Simulation summary

## Nb3MoN2 [P3m1]
MS1 results
electronic density of states near the Fermi level (within about 0.2 eV): 0.492 states/eV per atom

## monoclinic Ni6PtPd [Cm]
GGA-PBEsol results
calculated band gap E_g: 0.00 eV

## monoclinic C6H3Cl3 [C2/c], at 4 GPa
r²SCAN+D3(BJ) results
hole effective mass (harmonic mean over directions): 1.372 mₑ

## monoclinic YAgSSe [P21], at 4 GPa
GGA-PBEsol results
volume: 20.9 A^3/atom

## monoclinic C6H7NSe3 [P21/m]
rVV10 results
electron effective mass: 1.70 mₑ

## cubic TaCu [Pm-3m]
MACE-MPA-0 (machine-learned potential) results
remark: without LO-TO splitting
highest Γ-point phonon frequency: 171 cm⁻¹

## Ag7Cu [P4/mmm], +1% biaxial strain in the (110) plane
MACE-MPA-0 (machine-learned potential) results
volume: 17.4 A^3/atom

## C6H6O4 [P21], at 4 GPa
r²SCAN+D3(BJ)-ATM results
calculated band gap E_g: 3.36 eV

## tetragonal Mo2Ni [I4/mcm], +1.6% biaxial strain in the (001) plane
r2SCAN meta-GGA results
volume: 14.2 A^3/atom

## orthorhombic MgCuSn2 [Cmcm]
GGA-PBEsol results
volume: 21.0 A^3/atom

## rhombohedral Al4B3P3As4 [R3m], -0.75% uniaxial strain along [0001]
r2SCAN meta-GGA results
electron effective mass: 0.21 mₑ

## NiAs-type NbS [P63/mmc]
PET-OMat-S (machine-learned potential) results
elastic stiffness c44: 150.8 GPa
Hill-averaged Poisson ratio: 0.256
polycrystalline longitudinal sound velocity: 6.804 km/s
transverse sound velocity v_t of the polycrystalline aggregate: 3.897 km/s
Debye temperature from elastic constants: 514.8 K

## monoclinic YSc2Hf3N6 [C2/m], +3% biaxial strain in the (010) plane, other dimensions held
PET-OMAD-S (machine-learned potential) results
strain energy per atom: 34.51 meV per atom
average of the two in-plane principal stresses (tension taken as positive): 14.59 GPa

## ZrAs2O6F2 [P-3m1]
LMBJ results
calculated E_g^dir: 5.762 eV

## tetragonal ordered Cd0.5Zn0.5GeAs2 [I-4], +1.6% uniaxial strain along [001], other dimensions held
HSE06 hybrid DFT results
calculated E_g^dir: 0.650 eV
strain energy per atom: 1.816 meV per atom
uniaxial stress σ (positive in tension): 1.505 GPa

## tetragonal Cs2MnF4 [I4/mmm]
PBEsol+SOC results
max. atomic spin moment m_s: 4.550 μB
max. abs. orbital moment on a single atom: 0.000 μB

## GeSi5 [P-3m1], +2% uniaxial strain along [0001], other dimensions held
GGA-PBEsol results
wavenumber of the lowest-lying optical phonon at the Brillouin zone centre (negative if imaginary): 55.08 cm⁻¹

## orthorhombic Ag3AsS4 [Pmn21], +2% biaxial strain in the (100) plane, other dimensions held
GGA-PBEsol results
remark: doubtful: the gap is so narrow that the bands may be inverted
hole effective mass (harmonic mean over directions): 0.300 mₑ

## trigonal ordered Si0.5Sn0.5 [P3m1]
r2SCAN meta-GGA results
volume: 27.2 A^3/atom

## tetragonal Ir2NiSn [P4/mmm]
r2SCAN meta-GGA results
formation enthalpy: -0.02 eV per atom

## tetragonal TiCr5Tl2 [P-4m2]
PET-OMat-S (machine-learned potential) results
remark: without LO-TO splitting
highest Γ-point phonon frequency: 246 cm⁻¹

## orthorhombic Pt2Ag5Au5 [Pmmm], -2% uniaxial strain along [010]
EAM (force field) results
strain energy per atom: 1.229 meV per atom
uniaxial stress σ (positive in tension): -1.196 GPa

## cubic HfFeCd4 [F-43m]
r2SCAN meta-GGA results
remark: not the ground state
electronic density of states near the Fermi level (within about 0.2 eV): 0.538 states/eV per atom
spin polarization near E_F: 4.52 %
max. atomic spin moment m_s: 3.093 μB

## trigonal VNbS2Se2 [P-3m1]
DFT-LDA results
remark: doubtful: it includes the strain energy of another functional's geometry
formation enthalpy: -1.00 eV per atom